Calculated properties

interstitial B at the Σ3 (111)[1-10] STGB in CsCl-structured NiAl, 1.76 solute atoms per nm² by RPBE (remark: not checked against measurements) -> segregation energy at the most favourable site relative to the corresponding bulk NiAl site, negative if bound -1.24 eV